Calculations on wurtzite GaN with 2.08% of the anions replaced by As (stress-free, Ga48N47As cell, uniform polarization reversal through the layered hexagonal structure) with HSE06 on r2SCAN+rVV10 geometries yield a theoretical band gap (at the transition state) of 2.4 eV.
Calculations on Al0.67Sc0.33N in the flat-layer P6_3/mmc-type hexagonal structure (planarity imposed), with Ca on 4.17% and Hf on 4.17% of cation sites (stress-free, one quasi-random Al28Sc16Hf2Ca2N48 cell) with HSE06 on r2SCAN+rVV10 geometries (remark: this method missed its lab check) yield a theoretical band gap (counting any defect levels) of 2.5 eV.